Simulation summary

SCAN run on defect chalcopyrite ZnGa2Te4 (I-4) finished: hole eff. mass (directional harmonic avg.) = 0.211 mₑ
r2SCAN run on Ga2BSbAs2 (P3m1) finished: hole eff. mass (directional harmonic avg.) = 0.151 mₑ
PBE run on HfO2 (Pca2_1), +0.75% isotropic strain within the (001) plane finished: hole eff. mass (directional harmonic avg.) = 1.892 mₑ, energy difference ΔE with respect to the unstrained lattice = 1.499 meV per atom, average of the two in-plane principal stresses (tension taken as positive) = 3.106 GPa
GFN1-xTB (tight binding) run on ZrTi3O8 (P-4m2), -1.2% isotropic strain within the (110) plane (remark: doubtful) finished: hole eff. mass (directional harmonic avg.) = 3.680 mₑ
PBE+D3(BJ) run on SnPtS4 (P2/m), at the lattice parameters of TiPtS4 finished: hole eff. mass (directional harmonic avg.) = 0.545 mₑ
WC run on TiGeO4 (Pmmm), +2% uniaxial strain parallel to [100] finished: hole eff. mass (directional harmonic avg.) = 1.523 mₑ
r2SCAN run on WMoS4, nanosheet, ΔL/L_0 = +2% along the in-plane direction orthogonal to a shortest lattice vector, other dimensions clamped finished: hole eff. mass (directional harmonic avg.) = 2.039 mₑ, energy difference ΔE with respect to the unstrained lattice = 5.006 meV per atom, uniaxial stress (tension positive) = 2.784 N/m
optB88-vdW run on Sc4In3N7 (C2/m) finished: hole eff. mass (directional harmonic avg.) = 0.466 mₑ
r2SCAN run on LaYAl2O6 (P-3m1) finished: hole eff. mass (directional harmonic avg.) = 1.792 mₑ
LDA run on Pb2ZnCl6 (I4/mmm) finished: hole eff. mass (directional harmonic avg.) = 0.613 mₑ
LDA run on BaSnTe2 (R-3m) (remark: doubtful) finished: hole eff. mass (directional harmonic avg.) = 0.332 mₑ
PBE run on GaAlO3 (Cm), +0.8% isotropic strain within the (001) plane finished: hole eff. mass (directional harmonic avg.) = 4.517 mₑ, energy difference ΔE with respect to the unstrained lattice = 1.259 meV per atom, average of the two in-plane principal stresses (tension taken as positive) = 2.756 GPa